Pd2Pt4SiY2 (C2/m, monoclinic); AM05 (remark: doubtful: it includes the strain energy of another functional's geometry); energy relative to the composition-weighted average of Y2Pt6Si and Y2Pd6Si in their R-3m forms: -14.49 meV/atom